Compound, System, Method, Remark, Result
aqueous cleavage of the Si-C bond of Si(OH)2-CH2 in the ring Si(OH)2CH2(SiH2CH2)2 (a cluster model of SiC or SiCO) by F⁻, "3 further explicit waters, etchant at 1 mol/L, associative path", PBE0-D3(BJ)/SMD//B3LYP-D4, this method missed its lab check, Gibbs free energy barrier at 25 °C (largest rise from the reactants or any preceding minimum) 147.4 kJ/mol; lg(k/s⁻¹) per bond from Eyring theory at 25 °C and c(etchant) = 1 mol/L -13.0
aqueous-phase oxidation of GeH(SiH3)2-SiH3 (a cluster representing SiGe) at the Ge-Si bond by the HO2⁻ ion, "3 further explicit waters, etchant at 1 mol/L, multistep oxidation", ωB97M-V/SMD//B3LYP-D4, this method missed its lab check; ωB97M-V's barriers for Ge and SiGe are far above those from measured etch rates, "Gibbs free energy barrier at 25 °C (largest rise from the reactants or any preceding minimum) 40.8 kJ/mol; lg(k/s⁻¹) per bond from Eyring theory at 25 °C and c(etchant) = 1 mol/L 5.7; log10 of the bimolecular Eyring rate constant per bond (L mol⁻¹ s⁻¹, 25 °C, dilute limit) 5.7"